Calculated properties

PET-MAD-S 1.6 (machine-learned potential) predicts that AlAs3GaIn [P3m1, no. 156] (in the unit cell of InGaAlSb3) has a C44 of 25.15 GPa, a ν (Hill average) of 0.046, a longitudinal wave velocity of the polycrystalline aggregate of 3.792 km/s, a polycrystalline shear wave velocity of 2.616 km/s and a ΘD (elastic) of 269.5 K.
RPBE predicts that NiTi2 [Fm-3m] has a C44 of 7.08 GPa, a ν (Hill average) of 0.450, a longitudinal wave velocity of the polycrystalline aggregate of 5.213 km/s, a polycrystalline shear wave velocity of 1.579 km/s and a ΘD (elastic) of 207.8 K.
PET-OMat-S (machine-learned potential) predicts that Al2NP [P3m1, no. 156] has a C44 of 53.99 GPa.
DFT (PBE) gives ordered In0.5Ga0.5As [P3m1, no. 156] (remark: doubtful) a C44 of 25.13 GPa, a ν (Hill average) of 0.272, a calculated Vickers hardness (empirical relation) of 4.287 GPa, a longitudinal wave velocity of the polycrystalline aggregate of 4.176 km/s, a polycrystalline shear wave velocity of 2.337 km/s and a ΘD (elastic) of 259.1 K.
PET-OMAD-S (machine-learned potential) predicts that As2Ga3P [I-4m2, no. 119] (in the unit cell of In3PAs2) has a C44 of 33.65 GPa, a ν (Hill average) of 0.002, a longitudinal wave velocity of the polycrystalline aggregate of 3.921 km/s, a polycrystalline shear wave velocity of 2.770 km/s and a ΘD (elastic) of 297.1 K.
DFT (PBEsol) predicts that CuHfN2Na [P-4m2, no. 115] has a C44 of 17.38 GPa, a ν (Hill average) of 0.277, a longitudinal wave velocity of the polycrystalline aggregate of 4.456 km/s, a polycrystalline shear wave velocity of 2.475 km/s and a ΘD (elastic) of 331.5 K.
MACE-MPA-0 (machine-learned potential) gives CdGeIn2O6 [P-6m2, no. 187] a C44 of 34.61 GPa.
PET-OMAD-S (machine-learned potential) gives SnGeSi14 [P-42m] a C44 of 55.90 GPa, a ν (Hill average) of 0.267, a calculated Vickers hardness (empirical relation) of 6.851 GPa, a longitudinal wave velocity of the polycrystalline aggregate of 7.012 km/s, a polycrystalline shear wave velocity of 3.956 km/s and a ΘD (elastic) of 475.4 K.
DFT (PBE) gives NiW [R-3m, no. 166] a C44 of 81.56 GPa.
PET-OMAD-S (machine-learned potential) predicts that CdCsSb [P4/nmm, no. 129] has a C44 of 9.97 GPa, a ν (Hill average) of 0.237, a longitudinal wave velocity of the polycrystalline aggregate of 2.404 km/s, a polycrystalline shear wave velocity of 1.411 km/s and a ΘD (elastic) of 142.0 K.
SevenNet-l3i5 (machine-learned potential) predicts that MoHfCN [P4/mmm] has a C44 of 70.70 GPa, a ν (Hill average) of 0.330, a longitudinal wave velocity of the polycrystalline aggregate of 6.207 km/s, a polycrystalline shear wave velocity of 3.124 km/s and a ΘD (elastic) of 463.6 K.
PET-MAD-S 1.6 (machine-learned potential) gives BGaP2 [P3m1, no. 156] a C44 of 69.64 GPa.